Calculated properties

- double perovskite TaLuBa$_{2}$O$_{6}$, W dopant on a Ta site, 1 in every 4 substituted: v2-sregTM total spin moment m$_{s}$ of the cell 0.997 μ_B, maximum site-projected spin moment 0.619 μ_B
- ZrNbO4F (space group C2/m): GGA-PBEsol (remark: doubtful: two programs disagree under PBEsol) formation energy from the elements -3.12 eV atom⁻¹
- Ni$_{5}$Cr (space group No. 189): r²SCAN electronic DOS in a window of about ±0.4 eV centered on the Fermi energy 1.200 states/eV per atom, spin polarisation in the vicinity of the Fermi level -20.65 %, maximum site-projected spin moment 2.465 μ_B
- SnZnCu$_{2}$Se$_{2}$Te$_{2}$ (space group No. 42), neutral missing Se atom, 32-atom simulation cell, with respect to the elemental phases: PET-OMat-S (machine-learned potential) formation energy E$_{f}$ 1.65 eV
- PtZn3 (space group Pm-3m), Co substituting for Pt, 1 in 8: SevenNet-0 (machine-learned potential) substitutional energy 1.10 eV
- YMnSi (space group Pnma), neutral Y-on-Mn antisite, 24-atom cell, from the pure elements: HSE (remark: doubtful: it includes the strain energy of another functional's geometry) formation energy E$_{f}$ 1.03 eV
- Ga$_{4}$Co$_{2}$Hf$_{3}$ (space group No. 174): r2SCAN+rVV10 electronic DOS in a window of about ±0.4 eV centered on the Fermi energy 0.461 states/eV per atom
- SnLiRbF$_{6}$ (space group No. 149): GGA-PBEsol (remark: without LO-TO splitting) highest Γ-point phonon frequency 544 1/cm